Calculated properties

Calculations on the surface reaction Si2H6* → SiH3SiH2* + H* over PtSi(011), Si-terminated, axes b < a < c, with a preadsorbed F density of 5.1 per nm² (supercell area of 1.58 nm²) with rev-vdW-DF2 (remark: this method missed its lab check on clean surfaces' barriers; any barrier to entering the layer is left out) yield an ETS − E(gas-phase reactant) of -0.05 eV. Calculations on AlN with dual cation substitution by Be (16.7%) and Ti (16.7%) in the layered-hexagonal (h-BN-type) phase, layers held planar (zero stress, one Al32Be8Ti8N48 special quasirandom structure (SQS)) with HSE06 on r2SCAN+rVV10 geometries (remark: not checked against measurements) yield a ΔEv relative to wurtzite (anion alignment) of 1.18 eV and a conduction band minimum relative to that of the wurtzite phase, anion-aligned of -0.47 eV. With harmonic transition-state theory on optB88-vdW//rev-vdW-DF2, we obtain for the reaction Rh(acac)(cod)* → Rh(cyclo[CH2CH2CHCHCH2CHCHCH])(acac)* + H* on Rh(211) precovered with 7.3 CO per nm² (1.78 nm² cell, acac: acetylacetonate, cod: 1,5-cyclooctadiene) (remark: the same calculation in rev-vdW-DF2 missed its lab check on clean surfaces' barriers; may be too fast, as any rise to the separated fragments isn't counted) a log10 k_fwd (s⁻¹) at 200 °C of -3.6, a log10 k_fwd (s⁻¹) at 300 °C of -0.9 and a log10 k_fwd (s⁻¹) at 400 °C of 1.1. With ωB97M-V/C-PCM//B3LYP-D4, we obtain for the aqueous Sn(OH)F2-OSn(OH)3 + OH⁻ reaction (Sn–O cleavage, SnO2 cluster model) (extra explicit H2O: 3, etchant: 1 mol/L, reaction type: hydrolysis) (remark: this method missed its lab check; the change with temperature is unreliable; the metal has fewer neighbors than in many solids, so may react far more easily than its film; the metal may hold too few waters; ωB97M-V's barriers on metals are below measured ones; forms with a further bridge, which can be much lower, were left out) a log10 k (Eyring, per bond, k in s⁻¹, 80 °C, 1 M etchant) of 4.6. Calculations on a Mo atom (bonded to 6 C) of intact adsorbed Mo(CO)6 on fluorinated monoclinic HfO2(001), with 7.6 bridging F per nm² (coverage 0.95 per nm²) with PBEsol ΔSCF on r2SCAN+rVV10 geometries (remark: not checked against measurements; one of several forms of this termination; the surface is metastable, as it has a lower form; less sure for a transition metal in a compound) yield a Mo 3d5/2 BE shift from Mo bonded to 6 C in gaseous hexacarbonylmolybdenum of 0.05 eV. With r2SCAN ΔSCF on r2SCAN+rVV10 geometries, we obtain for a C atom (in C6H13O3V; bonded to 3 H and C; C-C 1.52 Å; one of 2 alike) of the adsorbed product of the step O-VO(OiPr)2* + H → O-VO(OiPr)(OCMe2)* + H2 (earlier: VO(OiPr)3 binds at O-H and loses OiPr as iPrOH) on α-cristobalite SiO2(101) slab with single (Q3) silanols at a coverage of 4.9 nm⁻² (adsorbate coverage of 0.61 per nm²) (remark: not checked against measurements; the product may have lower forms) a core-level C 1s binding-energy shift (relative to C bonded to 3 H and C in gaseous VO(OiPr)3) of -0.53 eV, an initial-state part of the C 1s shift (relative to C bonded to 3 H and C in gaseous VO(OiPr)3) of 0.11 eV and a final-state (screening) part of the C 1s shift (relative to C bonded to 3 H and C in gaseous VO(OiPr)3) of -0.64 eV. With HSE06 on r2SCAN geometries, we obtain for a Ga atom (neighbours O at 1.87, 1.89 and 1.90 Å; nearest metal Zn at 2.77 Å; 1.71 Å from the defect) with the most spin in its sphere at an O vacancy holding one H (charge 0; as H on metal; the missing O was bonded to 2 Ga and 1 Zn; nearest metals Ga at 1.7 Å, Ga at 2.0 Å, Zn at 2.1 Å, Zn at 2.5 Å and Zn at 3.4 Å) in amorphous ternary oxide containing gallium and zinc in a mole ratio of 1 to 2 (remark: not checked against measurements; a learned potential made the glass; this method's Ga and In couplings were 30 to 70% too small in two measured radicals; the isotropic part lacks core polarization; this form is never the stable one in HSE06) an isotropic hyperfine parameter for ⁶⁹Ga of 2217 MHz, a principal hyperfine parameter Aii(⁶⁹Ga), smallest by absolute value of 2151 MHz, an intermediate-magnitude principal component of the gallium-69 hyperfine interaction of 2151 MHz and a ⁶⁹Ga hyperfine principal value (largest in magnitude) of 2350 MHz. Calculations on SiCl4* → SiCl3* + Cl* on the Si-terminated NiSi2(111) surface with 3.5 CH3/nm² preadsorbed (supercell area of 1.15 nm²) with rev-vdW-DF2 (remark: not checked against measurements) yield a ΔE of reaction with adsorbates at infinite separation of -0.86 eV. With HSE06 hybrid DFT, we obtain for the Al_Zr–C_O complex in monoclinic zirconium(IV) oxide (charge 0, spin 1/2, on the O site with 3 Zr at a mean 2.09 Å, about C1 symmetry, nucleus: Al with 3 O at 1.78 to 1.89 Å and 1 C at 1.95 Å, part of the defect, 1.95 Å from the atom with the most spin) (remark: this charge is never the stable one; the isotropic part lacks core polarization) a ²⁷Al isotropic hyperfine coupling constant of -33.6 MHz and a ²⁷Al anisotropic hyperfine constant b (A∥ = a + 2b) of 1.88 MHz. Calculations on an O atom (bonded to 4 Zn; 3.98 Å from the defect) at interstitial H (charge -1; as a hydroxyl; nearest metals Ga at 2.3 Å, Zn at 2.3 Å, Zn at 2.6 Å, Zn at 2.7 Å and Zn at 2.8 Å) in amorphous In-Ga-Zn oxide (In:Ga:Zn = 1:3:6) with r2SCAN meta-GGA (remark: such values missed their lab check; a learned potential made the glass; metals trap two of the electrons, and in HSE06 such forms are almost never as stable as charge +1) yield a C_Q (e²qQ/h) of ¹⁷O of 1.53 MHz and an EFG asymmetry parameter η of 0.76. With transition-state theory on RPBE with PBEsol's prefactor, we obtain for an adsorbed Ni monomer on compressively strained Ti(0001) (3%, biaxial) (remark: not checked against measurements; probably depends on the cell's size; the clean slab's structure differs between functionals; only a scale, as the barrier is under 3 kT) a single-path hopping rate in the most favourable direction at 400 °C of 1.9e+11 s⁻¹. With CCSD(T)//ωB97X-D3(BJ), we obtain for the gas-phase dissociation MgCp(NCO) → Mg(NCO) + Cp (remark: not checked against measurements) a D_0 of 3.69 eV.